Calculated properties

EtCpH adsorbed on Al/Ni-terminated NiAl(110) (EtCpH: 1-ethylcyclopentadiene) was studied in RPBE//rev-vdW-DF2 (remark: the same calculation in rev-vdW-DF2 missed its lab check), where its E_ads (negative if bound) equals 0.47 eV and its formation energy relative to CH4(g) and H2(g) equals 8.42 eV.

The band of the skeletal bend at C bonded to three C and Hf (mixed with the skeletal bend at CH bonded to two C and Hf; one mode per cell) at the reacting site after the step O-H* + Hf(MeCp)2Me(OMe) → O-Hf(MeCp)2(OMe)* + CH4 on hydroxylated (0001) surface of α-Al2O3 at a bridging OH coverage of 15.3 nm⁻² (1.4 nm² cell) was studied in rev-vdW-DF2 (remark: not checked against measurements; the product may have lower forms), where its surface-normal component of the infrared intensity per cell equals 0.7 km/mol.

Within r2SCAN+rVV10, one NH3 molecule in Si30C10O55H30 supercell representing OSG (SiCOH) with 1 terminal methyl per 3 Si (at one cell's bottleneck, centred 1.25 Å from the nearest atom of the undisturbed glass, closest contact H to O 2.10 Å, at the transition state) (remark: the glass is a bond-switching model; a lower path may be missing) is found to have a net Bader charge on the molecule of 0.03 e, a max. bond length (molecule) of 1.019 Å, a maximum displacement d_max of any glass atom of 1.47 Å and a strain energy of the glass network of 0.52 eV.

Within DD-RSH-CAM, a magnesium atom occupying an arsenic lattice site (MgAs) in alpha-As2Se3 (on the 4e site with 3 Se neighbours at a mean 2.42 Å) (remark: this method missed its lab check) is found to have a transition level (+/-) above E_v of 0.74 eV and a transition level (+/-) below E_c of 1.44 eV.

Within r2SCAN on r2SCAN+rVV10 geometries, a surface O atom (bonded to Cl of the adsorbate; 1.3 Å above the adsorbate-free surface's top heavy atom) beside reacted ClF3 (split into ClFO (with O from the slab, with no bond to the surface) and 2 × F (on Si)) on dried amorphous SiO2, with strained, exposed Si and 1.4 free OH per nm² (coverage 0.69 per nm²) (remark: one small patch, and a learned potential made the glass; the surface is metastable, as it has a lower form; other products may be lower) is found to have a ground-state Bader charge of O of -0.78 e.

Within ωB97M-V//ωB97X-D3(BJ), the gas-phase dissociation InMe(SiH3)⁺ → In(SiH3)⁺ + CH3 (remark: not checked against measurements) is found to have a dissociation energy D_0 of 2.57 eV.

Within PBEsol, perovskite SrTiO3 with 5 Ca for Sr in 8 formula units (one quasi-random cell, stress-free, space group Pm, pseudocubic axes a ≤ b ≤ c) (remark: the same calculation in PBEsol on the r2SCAN+rVV10 structure missed its lab check) is found to have a clamped-ion permittivity ε_∞,a of 6.22, an optical dielectric constant along the b axis of 6.06 and a high-frequency relative permittivity parallel to the c axis of 6.14.

The reaction C5H7O2* + H2O → Hacac + OH* at a full inhibitor layer of acetylacetone (enol) (bound by Hacac + OH* → C5H7O2* + H2O; 2.0 per nm²) on a-TiO2 (4.1 OH/nm²) (1.46 nm² cell) was studied in r2SCAN+rVV10 (remark: one patch of a glass that a learned potential made), where its Bader charge of the reacting Ti atom at the transition state equals 2.40 e and its Bader charge of the reacting H atom at the transition state equals 0.67 e.

A tungsten atom occupying an antimony lattice site (WSb) in tellurantimony (Sb2Te3) was studied in DD-RSH-CAM, where its d_min(W–Te), q = 0 equals 2.80 Å and its W off-site displacement, q = 0 equals 0.24 Å.

Within HSE06, substitutional Re at the W site in a freestanding 2H-WSe2 monolayer under a compressive biaxial strain of 2% is found to have a favoured charge state q for E_F in the middle of the gap of 1 e, a highest stable charge state of 1 e and a lowest thermodynamically stable charge state of -1 e.

Within r2SCAN+rVV10, polar Pca2₁ HfO2 containing Al on 6.25% of cation sites together with compensating O-site vacancies on 1.56% of O sites ((111) film at -1% biaxial strain, one quasi-random Hf30Al2O63 cell) is found to have a mean atomic charge of Al from Bader analysis of 2.60 e, a mean atomic charge of Hf from Bader analysis of 2.73 e and a mean atomic charge of O from Bader analysis of -1.38 e.

Within r2SCAN+rVV10, α-PbO2-type TiO2 with 3 Ce for Ti in 8 formula units (one quasi-random cell, stress-free) (remark: this method missed its lab check; the α-PbO2-type cell is partly reconstructed; these methods wrongly put other TiO2 phases below rutile; the α-PbO2-type cell's phonons weren't tested) is found to have a total energy referenced to the rutile polymorph of -77.8 meV per formula unit.